First-principles data

[r2SCAN meta-GGA] a-InGaZnO (In:Ga:Zn = 3:1:2), O atom (bonded to 3 In; 2.97 Å from the defect) at an O vacancy (charge +2; the missing O was bonded to 3 In and 1 Zn; nearest metals Zn at 1.9 Å, In at 1.9 Å, In at 2.6 Å, In at 2.9 Å and In at 3.0 Å) (remark: not checked against measurements; a learned potential made the glass; without the cell's charged background, about 0.2 eV higher per unit of positive charge; with the core hole its sign may differ): initial-state O 1s binding-energy shift (relative to its element's mean in the defect-free film) = -0.11 eV, initial-state O 1s binding-energy shift (relative to the same atom without the defect) = -0.05 eV
[r2SCAN meta-GGA] interstitial O in amorphous In-Ga-Zn oxide (In:Ga:Zn = 3:1:1), at a site where it rests at charge 0 as a peroxide ion, with O bonded to In at 2.16 Å, In at 2.19 Å, and O bonded to In at 2.16 Å, In at 2.19 Å, Zn at 2.48 Å, Fermi level at the conduction band minimum, against ½O2 (remark: a learned potential made the glass; not checked against measurements, and a related check on crystals missed; one site in one model): formation energy (charge 0) = 0.88 eV, formation energy (charge -2) = -0.30 eV
[r2SCAN meta-GGA] amorphous indium silicon zinc oxide with In:Si:Zn = 3:1:2 (remark: a learned potential made the glass; not checked against measurements): mean Bader charge of In = 1.95 e, mean Bader charge of Si = 3.31 e, mean Bader charge of Zn = 1.32 e, mean Bader charge of O = -1.39 e
[r²SCAN+rVV10 with HSE06 band edges] zinc-blende InP [F-43m], B_i (remark: a lower state may be missing): zero phonon line (electron capture at charge +3) = 0.88 eV